Relaxed structures from a DFT study of an ordered monolayer of the carboxylic acid C13H26O2 (R-COOH → RCOO* + H*, R = dodecyl, H* on a surface anion) on bare rutile TiO2(110)

They can include metastable forms, forms that only their symmetry keeps from distorting, and reference structures, such as a clean host or a free molecule. Many lattices were held, and may come from another functional. Learned potentials proposed many of the starting structures, and made any amorphous part.

A slab (26 C, 56 H, 30 O and 12 Ti atoms), relaxed in rev-vdW-DF2 with the first 18 atoms held:
124
Lattice="4.7614 3.4867 0 -3.8299 5.23 0 0 0 48" pbc="T T F"
H -3.136 5.734 1
H -0.756 7.477 1
H -0.01 4.998 1.433
H 2.371 6.741 1.433
O -1.346 6.812 1.391
O 1.035 8.555 1.391
O -1.915 2.615 2.001
O 0.466 4.358 2.001
Ti 0 0 3.27
Ti 2.381 1.743 3.27
O 0.441 1.895 3.27
Ti -0.725 3.487 3.27
O 2.821 3.639 3.27
O -1.89 5.078 3.27
Ti 1.656 5.23 3.27
O 0.491 6.821 3.27
O -1.915 2.615 4.538
O 0.466 4.358 4.538
O -3.798 5.221 5.308
O -1.429 6.954 5.309
O 2.426 4.197 6.531
Ti -0.235 7.834 6.535
O 0.044 2.452 6.551
Ti -1.896 2.6 6.553
Ti 0.485 4.345 6.636
O -1.457 4.496 6.573
Ti -2.615 6.091 6.563
O 0.93 6.244 6.554
O -1.421 6.975 7.866
O 0.937 8.704 7.865
O 2.862 6.059 8.537
O 0.511 4.356 8.551
O 0.459 1.887 9.788
O -1.858 5.047 9.761
Ti -3.814 5.208 9.805
Ti 1.711 5.231 9.836
Ti -1.436 6.939 9.809
Ti -0.738 3.442 9.896
O 2.848 3.605 9.939
O 0.502 6.81 9.917
O -1.901 2.611 11.08
O 0.478 4.338 11.134
O -3.539 5.399 11.826
O -1.706 6.727 11.858
H 0.754 4.325 12.113
C -2.649 6.09 12.438
H 2.65 6.134 12.558
O 1.274 4.376 13.615
O 2.703 6.15 13.598
C 1.033 0.966 13.938
H 0.384 1.852 14.089
C 2.06 5.157 14.179
H -3.363 5.312 14.276
H -0.931 7.214 14.31
H -0.881 5.471 14.64
C -1.508 6.376 14.74
C 2.391 4.98 15.639
H 3.097 4.128 15.669
H -0.858 3.031 15.837
H 1.477 4.623 16.144
C -1.824 6.649 16.213
H 1.348 2.307 16.277
C -1.759 2.682 16.373
H -2.466 3.53 16.37
H -2.416 5.808 16.628
H 0.057 7.64 16.634
H 0.007 5.947 17.134
C -0.597 6.873 17.097
H -0.694 1.452 17.792
C -1.408 2.299 17.809
H 0.11 3.802 18.154
H 2.445 5.404 18.318
H 2.268 2.998 18.479
C -0.947 7.309 18.521
C -0.817 3.434 18.638
H -1.519 4.289 18.648
H 0.916 8.329 18.936
H -1.588 6.537 18.992
C 0.272 7.56 19.408
H 0.885 6.64 19.46
H 0.196 2.155 20.055
C -0.509 3.009 20.071
H -1.438 2.628 20.542
H 1.007 4.497 20.484
C 3.742 2.778 20.825
H 3.139 3.704 20.775
C 0.068 4.124 20.939
H -0.631 4.982 20.947
H -2.981 5.525 21.26
H -0.741 7.245 21.294
C 1.128 8.243 21.721
H 1.733 7.318 21.768
H 1.037 2.818 22.362
C 0.34 3.679 22.373
H -0.602 3.302 22.82
H 1.857 5.154 22.824
C 4.593 3.45 23.14
H 4 4.383 23.094
C 0.911 4.779 23.264
H 0.216 5.64 23.278
H -2.119 6.166 23.592
H 0.098 7.919 23.595
C -2.788 5.408 24.047
H -2.197 4.473 24.098
H 1.849 3.436 24.671
C 1.169 4.309 24.694
H 0.218 3.943 25.131
H 2.717 5.739 25.171
H 0.084 1.555 25.405
C 0.671 0.62 25.462
C 1.76 5.383 25.603
H 1.089 6.262 25.622
H -1.268 6.822 25.941
H 0.93 8.583 25.914
C -1.945 6.061 26.364
H -1.369 5.129 26.477
H 2.634 3.993 27.007
C 2 4.898 27.033
H 1.592 1.169 27.371
H -1.127 2.77 27.521
H 1.036 4.581 27.474
C 2.652 5.955 27.923
H 2.027 6.862 27.985
H 2.809 5.585 28.947

A slab (26 C, 56 H, 30 O and 12 Ti atoms), relaxed in rev-vdW-DF2 with the first 18 atoms held:
124
Lattice="-6.2106 3.4867 0 -4.7614 -3.4867 0 0 0 48" pbc="T T F"
H -10.278 0.504 1
H -7.898 2.247 1
H -7.152 -0.232 1.433
H -4.771 1.511 1.433
O -8.488 1.582 1.391
O -6.107 3.325 1.391
O -6.676 -0.872 2.001
O -4.296 0.872 2.001
Ti -2.381 -1.743 3.27
O -4.321 -1.591 3.27
O -9.032 -0.152 3.27
Ti -5.486 0 3.27
Ti 0 0 3.27
O -1.94 0.152 3.27
O -6.651 1.591 3.27
Ti -3.105 1.743 3.27
O -6.676 -0.872 4.538
O -4.296 0.872 4.538
O -8.572 1.739 5.314
O -6.195 3.477 5.314
O -4.725 -1.031 6.543
Ti -6.656 -0.871 6.546
Ti -9.761 0.863 6.544
O -6.221 1.019 6.548
O -8.599 -0.727 6.551
O -2.338 0.716 6.554
Ti -4.277 0.865 6.623
Ti -7.379 2.613 6.572
O -10.952 -0.005 7.882
O -8.581 1.727 7.875
O -6.651 -0.846 8.518
O -4.288 0.863 8.539
Ti -7.777 -1.719 9.798
Ti -2.397 -1.74 9.815
O -1.944 0.157 9.771
O -6.635 1.583 9.822
Ti -6.197 3.464 9.841
O -4.306 -1.605 9.922
O -9.039 -0.145 9.929
Ti -5.485 0.017 9.888
O -6.658 -0.886 11.037
O -4.266 0.888 11.121
O -2.16 -1.541 11.857
O -0.348 -0.188 11.895
H -4.14 1.26 12.053
C -1.28 -0.85 12.477
H -6.456 -0.805 12.47
O -6.383 -0.701 13.505
O -3.711 1.879 13.468
C -1.317 -0.835 14
C -7.5 -1.124 14.067
H -3.451 -0.533 14.276
H -0.972 0.165 14.318
H -9.172 1.267 14.309
H -6.727 1.952 14.314
C -2.663 -1.212 14.649
C -7.489 -0.995 15.562
H -9.562 -0.489 15.818
H -7.092 0 15.827
H -4.477 1.274 15.781
H -6.739 -1.712 15.943
C -2.626 -1.161 16.191
C -4.09 2.231 16.17
H -4.415 -2.352 16.508
H -4.692 -0.615 16.546
H -2.237 -0.178 16.52
H -8.107 1.589 16.575
C -3.985 -1.399 16.872
C -4.051 2.203 17.687
H -5.855 1.041 17.875
H -3.359 1.41 18.024
H -6.111 2.781 17.966
H -8.387 -0.337 18.072
C -5.428 1.974 18.289
C -3.935 -1.429 18.409
H -5.765 -2.564 18.684
H -3.247 -2.227 18.74
H -5.985 -0.821 18.781
H -3.492 -0.487 18.783
C -5.303 -1.638 19.078
C -5.403 1.895 19.808
H -7.231 0.765 20.008
H -4.729 1.077 20.121
H -7.451 2.509 20.111
H -9.711 -0.666 20.214
C -6.781 1.688 20.422
C -5.254 -1.719 20.61
H -4.581 -2.54 20.915
H -2.331 0.644 20.867
H -7.301 -1.098 20.969
H -4.793 -0.797 21.013
C -6.626 -1.92 21.266
C -6.739 1.601 21.943
H -8.567 0.472 22.183
H -6.064 0.779 22.243
H -2.573 -1.27 22.279
H -6.276 2.522 22.346
C -8.108 1.397 22.584
C -6.575 -2.006 22.795
H -5.902 -2.828 23.097
H -3.648 0.353 23.059
H -6.113 -1.084 23.199
H -3.862 2.098 23.154
C -3.183 1.279 23.451
C -8.043 1.32 24.107
H -9.845 0.164 24.399
H -7.354 0.509 24.401
H -3.884 -1.582 24.457
H -7.584 2.25 24.495
C -9.4 1.106 24.774
C -3.121 1.199 24.979
H -4.946 0.039 25.276
H -2.433 0.389 25.274
H -7.433 -1.359 25.375
H -5.184 1.789 25.383
C -4.486 0.976 25.628
C -9.329 1.065 26.302
H -8.618 0.277 26.612
H -6.357 3.346 26.648
H -5.194 -1.874 26.703
H -2.692 -1.47 26.67
H -4.411 0.917 26.727
C -4.474 -2.664 26.967
H -4.387 -2.686 28.064

A slab (26 C, 56 H, 30 O and 12 Ti atoms), relaxed in rev-vdW-DF2 with the first 18 atoms held:
124
Lattice="4.7614 3.4867 0 -3.8299 5.23 0 0 0 48" pbc="T T F"
H -3.136 5.734 1
H -0.756 7.477 1
H -0.01 4.998 1.433
H 2.371 6.741 1.433
O -1.346 6.812 1.391
O 1.035 8.555 1.391
O -1.915 2.615 2.001
O 0.466 4.358 2.001
Ti 0 0 3.27
Ti 2.381 1.743 3.27
O 0.441 1.895 3.27
Ti -0.725 3.487 3.27
O 2.821 3.639 3.27
O -1.89 5.078 3.27
Ti 1.656 5.23 3.27
O 0.491 6.821 3.27
O -1.915 2.615 4.538
O 0.466 4.358 4.538
O -3.809 5.207 5.309
O -1.417 6.959 5.308
O 0.046 2.453 6.52
O 2.423 4.193 6.539
Ti -2.622 6.082 6.541
Ti -1.893 2.596 6.623
Ti 0.484 4.341 6.556
O -1.454 4.498 6.557
O 0.925 6.24 6.575
Ti -0.241 7.826 6.558
O -3.81 5.242 7.869
O -1.448 6.966 7.867
O -1.854 2.587 8.545
O 0.489 4.306 8.527
O 0.529 6.787 9.739
Ti -0.676 3.493 9.832
O 2.84 3.62 9.807
Ti -1.429 6.947 9.808
Ti 0.94 8.688 9.812
O -1.875 5.055 9.887
Ti 1.647 5.188 9.879
O 0.476 1.853 9.967
O 0.482 4.354 11.062
O 2.855 6.085 11.122
O -1.097 7.05 11.827
O 0.723 8.393 11.87
H -1.713 2.701 12.119
C -0.11 7.603 12.433
H 0.571 3.993 12.48
O 0.756 3.808 13.489
O -1.321 2.879 13.631
H 0.734 6.284 13.813
C 0.106 7.196 13.874
C -0.228 3.211 14.126
H -3.077 5.121 14.257
H -0.869 6.875 14.28
C 0.79 8.219 14.779
H 3.938 3.844 14.932
H 0.782 2.009 15.484
C 0.12 2.89 15.552
H 1.67 4.385 15.71
H 1.87 6.75 15.924
H -0.793 2.561 16.071
C 1.203 7.607 16.126
C 0.851 3.982 16.33
H 0.165 4.823 16.535
H -2.028 5.592 16.525
H 0.311 7.188 16.634
C -2.86 5.102 17.071
H 0.268 0.681 17.345
H 2.118 2.606 17.391
C 1.412 3.423 17.632
H 2.909 4.95 17.903
H -1.578 3.686 18.092
H 0.599 2.951 18.219
C -2.299 4.483 18.353
C 2.12 4.453 18.499
H -0.827 6.03 18.695
H 1.409 5.249 18.787
H 1.648 7.468 18.91
C -1.614 5.501 19.269
H 3.469 3.061 19.447
H -2.345 6.277 19.562
C 2.742 3.838 19.748
H -0.557 1.905 20.073
H -0.247 4.129 20.236
H 1.958 3.308 20.324
C -0.99 4.895 20.527
C 3.429 4.853 20.652
H 0.451 6.473 20.866
H 2.698 5.623 20.961
H -1.768 4.355 21.1
C -0.32 5.923 21.44
H -3.784 5.213 21.577
H -1.065 6.681 21.746
C 4.065 4.228 21.89
H 0.741 2.313 22.236
H 1.071 4.558 22.378
H 3.291 3.675 22.458
C 0.321 5.31 22.685
C -0.029 1.76 22.807
H 1.748 6.897 23.048
H -0.775 2.517 23.112
H -0.447 4.751 23.253
C 0.982 6.33 23.612
H -2.46 5.635 23.751
H 0.232 7.077 23.933
C 0.609 1.148 24.054
H 2.001 2.76 24.386
H 2.377 4.953 24.512
H -0.157 0.584 24.62
C 1.628 5.694 24.843
C 1.244 2.196 24.963
H 0.474 2.935 25.249
H -1.706 3.803 25.267
H 0.863 5.119 25.396
C 2.285 6.697 25.788
H -1.149 6.147 25.956
C 1.893 1.641 26.231
H 1.547 7.405 26.195
H 3.242 3.327 26.561
H 2.77 6.19 26.638
H 1.142 1.07 26.807
C 2.487 2.741 27.112
H 1.706 3.445 27.445
H 2.972 2.328 28.009

A slab (26 C, 58 H, 43 O and 18 Ti atoms), relaxed in rev-vdW-DF2 with the first 27 atoms held:
145
Lattice="-8.5913 1.7433 0 1.4492 -6.9734 0 0 0 48" pbc="T T F"
H -6.449 -4.726 1
H -4.068 -2.983 1
H -1.687 -1.239 1
H -3.322 -5.462 1.433
H -0.941 -3.719 1.433
O -4.658 -3.648 1.391
O -2.277 -1.905 1.391
H -7.152 -0.232 1.433
O -8.488 1.582 1.391
O -0.466 -4.358 2.001
O -6.676 -0.872 2.001
O -4.296 0.872 2.001
O -5.202 -5.382 3.27
Ti -1.656 -5.23 3.27
O -2.821 -3.639 3.27
Ti -4.761 -3.487 3.27
Ti 0.725 -3.487 3.27
O -6.701 -3.335 3.27
O -0.441 -1.895 3.27
Ti -2.381 -1.743 3.27
O -4.321 -1.591 3.27
Ti -5.486 0 3.27
Ti 0 0 3.27
O -1.94 0.152 3.27
O -0.466 -4.358 4.538
O -6.676 -0.872 4.538
O -4.296 0.872 4.538
O -4.728 -3.512 5.31
O -2.35 -1.765 5.311
O -8.561 1.717 5.313
O -0.883 -6.269 6.524
Ti -5.921 -4.361 6.537
O -7.096 -2.789 6.516
O -4.716 -1.042 6.526
Ti -1.16 -0.902 6.539
Ti -0.443 -4.39 6.575
O -2.381 -4.221 6.576
Ti -3.543 -2.628 6.567
O -0.006 -2.48 6.572
Ti -6.648 -0.885 6.602
Ti -4.27 0.852 6.608
O -6.216 1.003 6.58
O -7.131 -5.23 7.886
O -4.753 -3.49 7.863
O -2.375 -1.732 7.868
O -0.395 -4.424 8.532
O -6.636 -0.954 8.535
O -4.235 0.814 8.534
O -5.148 -5.415 9.821
O -2.76 -3.685 9.755
Ti -4.718 -3.544 9.811
O -0.422 -1.964 9.83
Ti -7.839 -1.814 9.76
Ti -2.34 -1.776 9.812
O -4.308 -1.626 9.822
Ti -8.544 1.687 9.795
Ti -1.666 -5.278 9.945
Ti -5.371 -0.027 9.905
O -6.647 -3.382 9.975
O -1.877 0.093 9.969
O -0.407 -4.404 11.119
O -6.709 -0.829 11.148
O -4.267 0.843 11.082
H -7.231 -0.159 11.665
O -4.402 -3.391 11.822
O -2.578 -2.047 11.843
H 0.057 -5.011 11.897
O -8.331 1.398 11.856
C -3.442 -2.792 12.425
C 1.272 -6.757 12.928
O 0.544 -5.724 12.966
H -3.605 -5.179 13.592
H -1.906 -4.704 13.639
H -0.071 -2.469 13.748
H -6.962 -0.23 13.79
C -3.304 -3.058 13.9
C -2.886 -4.526 14.118
H -2.567 -2.363 14.333
C -7.935 -0.099 14.298
C -8.371 1.365 14.262
H -4.284 -2.875 14.376
H -6.116 -4.96 14.659
H -0.637 -0.218 14.937
H -4.651 -0.042 15.252
H -2.935 0.379 15.296
H 0.446 -4.428 15.353
H -6.445 -2.225 15.437
C -2.813 -4.914 15.593
C -7.821 -0.579 15.748
C -3.908 0.583 15.786
C -7.433 -2.047 15.91
H -3.786 -4.703 16.083
H -2.067 -4.283 16.114
H -0.201 -2.154 16.256
H -7.091 0.057 16.287
H -4.255 -1.938 16.908
H -2.533 -1.54 16.991
H 0.791 -6.311 17.06
H -6.076 -4.179 17.13
C -3.85 0.16 17.254
C -7.386 -2.47 17.38
C -3.516 -1.319 17.454
C -7.056 -3.947 17.595
H -4.824 0.38 17.736
H -1.654 -6.192 17.788
H 0.225 -3.992 17.85
H -6.648 -1.845 17.921
H -3.9 -3.839 18.575
H -2.179 -3.448 18.678
H -0.306 -1.223 18.71
H -7.175 0.902 18.825
C -3.491 -1.742 18.923
C -7.029 -4.36 19.066
C -3.166 -3.222 19.13
C -8.163 1.132 19.272
H -4.474 -1.516 19.383
H 0.582 -5.869 19.527
H -2.753 -1.123 19.47
H -6.286 -3.744 19.61
H -3.561 -5.743 20.241
H -1.843 -5.348 20.359
H 0.017 -3.135 20.361
H -6.856 -1.006 20.5
C -3.159 -3.646 20.599
C -8.167 0.701 20.739
C -2.834 -5.125 20.804
C -7.85 -0.782 20.937
H -4.146 -3.422 21.049
H -2.427 -3.028 21.156
H -0.565 -0.817 21.184
H -7.436 1.311 21.304
H -4.675 -0.703 21.934
H 0.354 -5.086 22.034
H -2.951 -0.295 22.063
H -6.519 -2.924 22.199
C -2.837 -5.554 22.272
C -7.871 -1.222 22.401
C -3.952 -0.06 22.463
C -7.529 -2.701 22.583
H -3.83 -5.337 22.71
H -2.116 -4.933 22.834
H -0.279 -2.757 22.827
H -7.159 -0.601 22.976
H -3.963 -0.348 23.526
H -7.558 -2.999 23.643

A slab (26 C, 58 H, 43 O and 18 Ti atoms), relaxed in rev-vdW-DF2 with the first 27 atoms held:
145
Lattice="7.142 5.2301 0 -3.8299 5.23 0 0 0 48" pbc="T T F"
H -3.136 5.734 1
H -0.756 7.477 1
H 1.625 9.221 1
H -0.01 4.998 1.433
H 2.371 6.741 1.433
O -1.346 6.812 1.391
H 4.751 8.485 1.433
O 1.035 8.555 1.391
O 3.415 10.299 1.391
O -1.915 2.615 2.001
O 0.466 4.358 2.001
O 2.846 6.102 2.001
Ti 0 0 3.27
Ti 2.381 1.743 3.27
O 0.441 1.895 3.27
Ti -0.725 3.487 3.27
Ti 4.761 3.487 3.27
O 2.821 3.639 3.27
O -1.89 5.078 3.27
Ti 1.656 5.23 3.27
O 5.202 5.382 3.27
O 0.491 6.821 3.27
Ti 4.037 6.973 3.27
O 2.871 8.565 3.27
O -1.915 2.615 4.538
O 0.466 4.358 4.538
O 2.846 6.102 4.538
O -3.815 5.218 5.308
O -1.425 6.966 5.303
O 0.958 8.71 5.316
O 2.424 4.202 6.539
O 4.801 5.942 6.549
Ti -2.624 6.09 6.517
O 0.04 2.455 6.552
Ti -1.904 2.604 6.616
Ti 0.477 4.349 6.582
O -1.457 4.501 6.557
Ti 2.861 6.097 6.58
O 0.927 6.251 6.551
Ti -0.234 7.846 6.555
O 3.3 7.986 6.558
Ti 2.131 9.576 6.574
O -1.429 6.974 7.847
O -3.803 5.213 7.858
O 0.939 8.717 7.893
O 0.493 4.37 8.527
O 2.866 6.099 8.549
O 5.219 7.823 8.547
O 0.44 1.9 9.745
Ti 1.667 5.267 9.729
Ti 0.005 0.004 9.788
Ti 2.368 1.752 9.762
O -1.841 5.071 9.794
Ti -0.783 3.454 9.869
O 2.826 3.621 9.89
O 5.242 5.378 9.892
O 0.487 6.799 9.89
O 2.889 8.564 9.901
Ti 0.942 8.711 9.874
Ti 4.08 7.003 10.005
O -1.872 2.615 11.099
O 0.522 4.315 11.148
O 2.857 6.051 11.131
O 2.065 1.607 11.827
H 1.019 3.738 11.766
O -3.524 5.405 11.818
O 0.938 8.72 11.841
H 3.055 5.423 11.983
C -2.593 6.044 12.414
C 4.124 3.675 12.937
O 3.228 4.558 13.084
H -0.469 4.899 13.42
H 2.654 7.518 13.407
H -1.755 3.725 13.718
H 0.249 7.002 13.813
C -2.386 5.802 13.883
C -1.336 4.686 14.071
C 0.653 7.996 14.082
H 1.806 1.502 14.347
C 2.159 7.854 14.334
H -3.342 5.518 14.35
H 2.589 8.842 14.583
H 4.413 6.272 14.891
H 3.957 3.114 14.986
H 1.029 3.673 15.02
H 1.972 5.89 15.198
H -0.241 2.51 15.442
C -0.867 4.577 15.52
C 2.418 6.866 15.469
C 0.187 3.492 15.72
H -0.452 5.55 15.843
C 3.895 6.652 15.793
H 4.368 7.62 16.043
H -1.732 4.384 16.184
H 6.065 4.981 16.415
H 1.892 7.21 16.384
H 2.613 2.499 16.678
H 3.58 4.721 16.708
C 4.087 5.675 16.953
H 1.334 1.36 17.108
C 0.722 3.435 17.151
C 5.545 5.393 17.303
C 1.766 2.343 17.375
H 1.156 4.417 17.417
H 6.059 6.344 17.543
H -0.123 3.281 17.852
H 3.568 6.07 17.85
H 3.83 8.913 17.949
H 1.338 8.71 18.235
H 0.364 6.585 18.355
C 5.696 4.423 18.474
C 2.296 2.295 18.806
H -0.925 5.448 18.757
C 3.317 9.339 18.834
C -0.495 6.429 19.038
H 2.732 3.277 19.071
H -3.292 5.05 19.072
H 5.181 4.842 19.362
H 1.448 2.146 19.504
H -1.725 2.416 19.483
H 2.911 7.429 19.758
C 3.445 8.367 20.006
H 1.901 5.413 20.058
C 4.891 8.039 20.376
H 0.604 4.291 20.47
C 0.005 6.372 20.48
H -1.722 3.741 20.656
C 1.036 5.274 20.737
H 0.439 7.352 20.756
H 2.927 8.788 20.89
H -0.155 1.038 20.994
H 4.465 6.105 21.228
H -0.859 6.224 21.158
C 5.008 7.025 21.513
H 3.42 4.228 21.782
C -0.689 1.449 21.868
H -0.139 2.344 22.201
C 1.529 5.24 22.184
H 2.108 3.137 22.258
C 2.545 4.13 22.446
H 1.971 6.221 22.438
H 4.488 7.418 22.407
H 6.508 5.931 22.675
H 0.66 5.115 22.858
H 2.911 4.147 23.484

A slab (26 C, 58 H, 43 O and 18 Ti atoms), relaxed in rev-vdW-DF2 with the first 27 atoms held:
145
Lattice="-8.5913 1.7433 0 1.4492 -6.9734 0 0 0 48" pbc="T T F"
H -6.449 -4.726 1
H -4.068 -2.983 1
H -1.687 -1.239 1
H -3.322 -5.462 1.433
H -0.941 -3.719 1.433
O -4.658 -3.648 1.391
O -2.277 -1.905 1.391
H -7.152 -0.232 1.433
O -8.488 1.582 1.391
O -0.466 -4.358 2.001
O -6.676 -0.872 2.001
O -4.296 0.872 2.001
O -5.202 -5.382 3.27
Ti -1.656 -5.23 3.27
O -2.821 -3.639 3.27
Ti -4.761 -3.487 3.27
Ti 0.725 -3.487 3.27
O -6.701 -3.335 3.27
O -0.441 -1.895 3.27
Ti -2.381 -1.743 3.27
O -4.321 -1.591 3.27
Ti -5.486 0 3.27
Ti 0 0 3.27
O -1.94 0.152 3.27
O -0.466 -4.358 4.538
O -6.676 -0.872 4.538
O -4.296 0.872 4.538
O -4.718 -3.474 5.318
O -2.39 -1.767 5.326
O -8.574 1.734 5.295
Ti -5.908 -4.332 6.436
O -0.888 -6.263 6.546
O -0.013 -2.464 6.55
Ti -1.214 -0.911 6.489
O -2.4 -4.211 6.579
O -7.099 -2.777 6.553
O -4.724 -1.035 6.578
Ti -6.666 -0.868 6.627
Ti -4.284 0.861 6.608
O -6.223 1.023 6.553
Ti -0.449 -4.368 6.65
Ti -3.529 -2.613 6.679
O -8.567 1.732 7.811
O -4.77 -3.507 7.898
O -2.342 -1.736 7.897
O -2.827 -6.104 8.547
O -0.453 -4.356 8.553
O -6.678 -0.872 8.553
Ti -8.581 1.738 9.585
Ti -1.663 -5.269 9.846
Ti -4.755 -3.494 9.818
O -5.23 -5.384 9.94
O -2.83 -3.638 9.887
O -6.718 -3.373 9.917
Ti -7.785 -1.712 9.939
O -4.299 -1.603 9.899
O -1.886 0.175 9.904
O -0.42 -1.857 9.959
Ti -2.372 -1.746 9.964
Ti -5.484 -0.007 9.994
O -2.826 -6.074 11.101
O -6.659 -0.883 11.106
O -0.483 -4.341 11.164
O -4.83 -3.454 11.907
O -2.352 -1.717 11.894
H -0.709 -3.779 11.987
H -3.275 -5.328 12.258
H 0.227 -6.497 12.674
C -1.411 -1.649 12.813
C -4.358 -3.829 13.004
O -0.753 -2.652 13.15
O -3.537 -4.836 13.152
H -5.395 -1.236 13.529
C -1.221 -0.301 13.462
H -6.688 -2.398 13.808
H -3.327 -0.071 13.92
H -0.248 -0.294 13.98
C -5.735 -2.024 14.224
H -0.816 -4.816 14.306
C -4.707 -3.145 14.291
C -2.362 0.002 14.453
H -3.75 -2.775 14.707
H -5.027 -3.937 14.994
H -6.601 0.525 15.048
C -0.788 -5.59 15.094
H -2.366 -0.776 15.241
H -7.924 -0.624 15.296
H -2.878 -5.473 15.608
H 0.197 -5.496 15.593
C -5.953 -1.453 15.626
C -6.949 -0.3 15.703
H -1.872 -3.168 15.882
H -4.979 -1.118 16.036
C -1.902 -5.319 16.105
H -6.296 -2.266 16.297
H -6.371 -4.78 16.64
C -1.861 -3.912 16.704
H -1.85 -6.064 16.923
H -0.519 -0.729 16.923
H -3.98 -3.812 17.143
C -7.112 0.207 17.136
H -0.899 -3.759 17.232
C -8.119 1.345 17.29
H -3.028 -1.489 17.447
H -6.128 0.537 17.523
C -3.018 -3.642 17.666
H -7.425 -0.637 17.783
H -7.48 -3.14 18.249
C -3.015 -2.236 18.265
H -0.192 -6.048 18.527
H -2.988 -4.386 18.486
H -5.144 -2.127 18.65
C -6.796 -5.133 18.73
H -2.067 -2.071 18.812
C 0.802 -5.728 18.897
H -4.21 0.179 18.996
H -5.8 -4.814 19.095
C -4.196 -1.973 19.202
H 0.04 -0.749 19.378
C -4.185 -0.571 19.811
H -0.009 -3.24 19.85
H -4.192 -2.726 20.016
H -1.314 -4.407 20.107
H -6.306 -0.454 20.235
C 0.67 -5.235 20.337
H -3.228 -0.411 20.344
C -0.326 -4.087 20.491
H -3.879 -5.132 20.561
H -6.928 -3.173 20.71
C -5.347 -0.307 20.77
H 0.357 -6.077 20.986
C -3.867 -5.878 21.379
H -1.22 -1.604 21.443
H -5.33 -1.061 21.583
H -2.502 -2.799 21.746
H -7.447 1.255 21.819
H -2.906 -5.734 21.908
C -0.479 -3.597 21.931
C -1.5 -2.468 22.069
C -5.029 -5.606 22.333
H 0.504 -3.26 22.306
H -0.776 -4.448 22.573
H -4.986 -4.585 22.745
H -1.581 -2.114 23.109
H -6.468 0.662 23.181

A slab (13 C, 30 H, 28 O and 12 Ti atoms), relaxed in rev-vdW-DF2 with the first 18 atoms held:
83
Lattice="4.7614 3.4867 0 -3.8299 5.23 0 0 0 48" pbc="T T F"
H -3.136 5.734 1
H -0.756 7.477 1
H -0.01 4.998 1.433
H 2.371 6.741 1.433
O -1.346 6.812 1.391
O 1.035 8.555 1.391
O -1.915 2.615 2.001
O 0.466 4.358 2.001
Ti 0 0 3.27
Ti 2.381 1.743 3.27
O 0.441 1.895 3.27
Ti -0.725 3.487 3.27
O 2.821 3.639 3.27
O -1.89 5.078 3.27
Ti 1.656 5.23 3.27
O 0.491 6.821 3.27
O -1.915 2.615 4.538
O 0.466 4.358 4.538
O -3.809 5.209 5.312
O -1.417 6.967 5.312
O 0.04 2.447 6.53
Ti -1.891 2.602 6.545
Ti -2.609 6.093 6.532
O 2.43 4.197 6.56
O -1.462 4.497 6.56
O 0.929 6.248 6.586
Ti -0.228 7.837 6.551
Ti 0.483 4.343 6.683
O 0.021 0.017 7.875
O -1.444 6.954 7.866
O -1.852 2.607 8.544
O 0.475 4.302 8.556
O 0.534 6.795 9.743
O 2.819 3.615 9.811
Ti -3.772 5.188 9.794
Ti 1.75 5.233 9.831
Ti -1.405 6.963 9.784
O -1.869 5.069 9.941
O 0.491 1.879 9.969
Ti -0.737 3.392 9.952
O 2.838 6.072 11.075
O 0.467 4.409 11.2
H 0.002 5.058 11.77
O -1.058 7.05 11.844
O 0.675 8.51 11.814
C -0.23 7.848 12.419
H -2.481 3.527 13.641
C 3.461 2.809 13.907
H 2.705 3.613 14.022
H 0.434 0.58 14.122
H -0.824 7.126 14.325
C 0.926 8.414 14.618
C 1.961 7.288 14.665
H -0.142 2.771 14.779
H -1.091 5.073 15.029
H 1.498 6.382 15.106
C -1.592 4.209 15.508
C -0.567 3.104 15.745
H 4.51 3.487 15.651
H 1.936 1.97 16.175
H -1.08 2.222 16.176
H 1.125 4.371 16.213
H -1.95 4.576 16.49
C 0.553 3.549 16.688
C 1.515 2.432 17.085
H 0.296 6.737 17.236
H 3.136 3.792 17.542
H 0.95 1.627 17.595
H 0.105 3.984 17.602
C 2.657 2.899 17.989
C -0.114 7.052 18.215
H 2.502 6.156 18.26
H -0.595 6.151 18.641
H -3.265 4.922 18.722
H 2.248 3.231 18.962
C 1.037 7.484 19.124
C 2.113 6.406 19.265
H 1.646 5.479 19.645
H -0.995 4.235 19.816
H 0.642 7.75 20.124
H -0.727 2.525 20.232
C -1.491 3.318 20.178
H -1.843 3.517 21.204
